Ir₃Fe (space group Pm3̄m); r2SCAN; mass per unit volume: 19.05 g/cc; E_compound − E_competing phases: 31 meV/atom; cohesive energy: 6.59 eV/atom; density of states at the Fermi energy: 0.93 per eV per atom [measured: density = 19.3 g/cm³ (chengdeite, X-ray density)]
alpha-aluminum fluoride; r2SCAN; net magnetic moment μ: 0.00 μB per atom
Cs35Au36 (space group Pmm2); r2SCAN; mass per unit volume: 6.89 g/cc; E_compound − E_competing phases: 2 meV/atom; cohesive energy: 2.43 eV/atom; density of states at the Fermi energy: 0.02 per eV per atom
Be₄FeTi (space group F4̄3m); r2SCAN; maximum local moment m_max: 1.17 Bohr magnetons; saturation magnetization: 0.00 T; magnitude of the spin polarisation of the Fermi-level density of states: 99 %
PdAs₂S₄ (space group R3̄m); r²SCAN+rVV10; calculated lowest direct bandgap: 1.32 eV
Nb₂O₃ (niobium(III) oxide) (space group R3̄); r2SCAN; mass per unit volume: 5.69 g/cc; E_compound − E_competing phases: -24 meV/atom; cohesive energy: 6.86 eV/atom
FeWSi (space group Ama2); r2SCAN; mass per unit volume: 12.11 g/cc; E_compound − E_competing phases: -61 meV/atom; cohesive energy: 6.03 eV/atom; density of states at the Fermi energy: 0.48 per eV per atom
Ni₅MgSc (space group R3); r2SCAN; cell volume per atom: 12.8 Å3/atom
W5Si3 (space group I4/mcm); r2SCAN; mass per unit volume: 14.58 g/cc; E_compound − E_competing phases: 20 meV/atom; cohesive energy: 6.89 eV/atom; density of states at the Fermi energy: 0.46 per eV per atom [measured: density = 14.56 g/cm³ (W5Si3-type, D8m, X-ray)]
VTaZrO₇ (space group P2₁/m); r²SCAN+rVV10; cell volume per atom: 14.4 Å3/atom
perovskite sodium nickel fluoride; r2SCAN; mass per unit volume: 4.11 g/cc; E_compound − E_competing phases: -23 meV/atom; cohesive energy: 4.25 eV/atom
PdSb₂O₆ (space group P3̄1m); HSE06; calculated electronic band gap: 3.13 eV